First-principles data

When Fe on Ga's site next to Mg on Ga's site in beta-Ga2O3 in C2/m (charge -1, spin 5/2, on the Ga site with 6 O at a mean 2.00 Å and the Ga site with 6 O at a mean 2.00 Å, about C1 symmetry, nucleus: O with 2 Ga at 1.84 to 1.97 Å, 1 Fe at 2.07 Å and 1 Mg at 2.14 Å, 2.07 Å from the atom with the most spin) is calculated with DD-PBE0 on HSE06 geometries, the ¹⁷O Fermi contact term is -11.0 MHz, the uniaxial hyperfine constant b of the oxygen-17 nucleus (A∥ = a + 2b) is -2.58 MHz and the spin density integrated over the atom's Voronoi cell is 0.084 electrons.